Calculated properties

According to r2SCAN+rVV10, the etch step *AlF + HF(g) → *AlF-F + H (on 1 N) (HF splitting its H-F bond) on AlN(0001), with three F for every four top Al atoms (at a site with one Al that starts bonded to F at 1.67, N at 1.91, N at 1.93 and N at 1.93 Å, 1.00 nm² cell) (remark: the polar slab has an unscreened field; the saddle covers only a later part of the step; charges from the smooth valence density) has a Bader charge of the reacting N atom at the transition state of -2.31 e, a Bader charge of the reacting Al atom at the transition state of 2.45 e, a Bader charge of the reacting F atom at the transition state of -0.80 e and a Bader charge of the reacting H atom at the transition state of 0.65 e.